Calculated properties

At the r²SCAN+rVV10 level, BiLiI [R-3m, no. 166] shows a formation energy of -0.84 eV per atom.